HSE06 predicts that RuNi₅ (Pmmn) has a calculated E_gap of 0.00 eV.
optB86b-vdW gives the (110) surface of V2MoMn (Fm-3m) (6.2 Å film) an electron work function of 4.91 eV.